Compound, Case, Functional, Remark, Nf↑ − Nf↓ in the atom's PAW sphere [electrons]
baddeleyite (ZrO2), "nitrogen dopant on an oxygen site next to a nitrogen dopant on an oxygen site (N(O)–N(O)), charge +2, spin 1, on the O site with 3 Zr at a mean 2.09 Å and the O site with 3 Zr at a mean 2.09 Å, about C1 symmetry, nucleus: Zr with 6 O at 2.03 to 2.31 Å and 1 N at 2.35 Å, 3.13 Å from the atom with the most spin", DFT-HSE06, the ground state is unsure, 0.001